Compound & Symmetry & Functional & Remark & Calculated band gap [eV] \\
\hline
HgCdSe2 & P-4m2 & DFT-HSE06 & - & 0.64 \\
Ag$_{2}$BiInS$_{4}$ & Pmn2$_{1}$ & r2SCAN+rVV10 & - & 1.27 \\
C$_{20}$H$_{19}$F & P$\bar{1}$ & DFT-HSE06 & - & 3.87 \\
LiP$_{2}$ & P2$_{1}$/c & DFT-HSE06 & - & 1.83 \\
Ag$_{3}$Sc$_{3}$ZrTe$_{8}$ & R$\bar{3}$m & r2SCAN+rVV10 & - & 0.23 \\
TbBrCl$_{2}$ & C2/m & DFT-HSE06 & 4f levels left out & 5.31 \\
RbSmCdCl$_{6}$ & P$\bar{3}$1c & DFT-HSE06 & 4f levels left out & 5.68 \\
NaTlZrF6 & P-31c & DFT-HSE06 & - & 6.75 \\